Calculated properties

1. Ca4In3Ga (space group P4/mmm): r2SCAN formation energy -0.55 eV per atom
2. RbPbVO₄ (space group P2₁/m, #11): r2SCAN formation energy -2.20 eV per atom
3. CaNiGe3 (space group Cmmm): r2SCAN formation energy -0.46 eV per atom
4. ordered Cs₀.₅K₀.₅TlCl₂ (space group P2/m, #10): r²SCAN+rVV10 formation energy -1.72 eV per atom
5. Ba₂In₃Al₄Sn (space group P-4m2, #115): r2SCAN formation energy -0.37 eV per atom
6. Y2IrPtSi4 (space group Amm2): r2SCAN formation energy -1.04 eV per atom
7. Rb3P2Cl9 (space group P-3m1): r²SCAN+rVV10 formation energy -1.47 eV per atom
8. ScPd₁₂Sn₃ (space group P4/mmm, #123): r2SCAN formation energy -0.59 eV per atom
9. Ni₂Cu₃ (space group R-3m, #166): r2SCAN formation energy 0.03 eV per atom
10. LaHfIr₂Zn (space group I-4m2, #119): r2SCAN formation energy -0.76 eV per atom
11. Sr₅Si₂Bi (space group I4/mcm, #140): r2SCAN formation energy -0.71 eV per atom
12. LaFe₄B₄ (space group P4₂/n, #86): r2SCAN formation energy -0.28 eV per atom
13. Zr₄Rh₅Ir (space group C2/m, #12): r2SCAN formation energy -0.87 eV per atom
14. Ag₃CuS₂ (space group P1, #1): r2SCAN formation energy -0.13 eV per atom
15. Zr₄ZnAs (space group P4/mcc, #124): r2SCAN formation energy -0.61 eV per atom
16. LaRu2In2B (space group P4/mmm): r2SCAN formation energy -0.45 eV per atom
17. YIrSi (space group Pnma, #62): r2SCAN formation energy -1.14 eV per atom
18. V₅MoRu₄ (space group P4/mmm, #123): r2SCAN formation energy -0.30 eV per atom
19. RhNbO₄ (space group C2/m, #12): r2SCAN formation energy -2.03 eV per atom
20. AgNb(AsO₄)₂ (space group P-3m1, #164): r2SCAN formation energy -1.57 eV per atom
21. BaCuSn2 (space group Cmcm): r2SCAN formation energy -0.43 eV per atom
22. NbSn₂ (space group Fddd, #70): r2SCAN formation energy -0.11 eV per atom
23. Li₄MgReO₆ (space group C2, #5): r2SCAN formation energy -2.23 eV per atom
24. Sc₂Se (space group C2/m, #12): r2SCAN formation energy -1.12 eV per atom